Computed values

crystal, space group, functional, remark, electron-phonon coupling constant λ, electronic MFP λe (T = 300 K) [nm]
Sc2C, Pnnm, DFT (PBEsol), doubtful, 0.531, 1.937